Calculated properties

alpha-cristobalite SiO2 [P41212], B substituting for Si, 1 in 8 by PBE0@PBE => calculated widest gap near the Fermi level 6.348 eV, calculated gap between filled and empty levels 1.696 eV, net spin moment of the cell 1 μB, largest spin moment on one atom 0.143 μB; vs measured: undoped SiO2 (phase not stated): band gap 9.0 eV (300 K)